- AcZn2VN4 (I-42m), -2% uniaxial strain along [001]: DFT (PBEsol) ε(0) 22.8
- At1 Be2 P1 (I-42d): r2SCAN meta-GGA ε(0) 11.3
- As1 P1 Pd1 Rb2 (P21/m), (001) in-plane biaxial strain of +1.2%: DFT (PBEsol) (remark: doubtful) ε(0) 12.8
- ordered K0.25Na0.25Li0.5BeSb0.75P0.25 (Cm): r2SCAN meta-GGA (remark: doubtful: this method may have relaxed the cell to another structure than the given one) ε(0) 13.7
- Ca1 Mg1 O6 Pt2 (R3): DFT (PBEsol) (remark: doubtful) ε(0) 14.9
- K1 Sc1 Se2 (R-3m): r2SCAN meta-GGA ε(0) 13.5
- O6 Pb1 Sc2 Ti1 (R3), (0001) in-plane biaxial strain of +3.6%: DFT (PBEsol) ε(0) 40.7
- Cs2 Li2 O4 Th1 (C2/m): DFT (PBEsol) ε(0) 15.1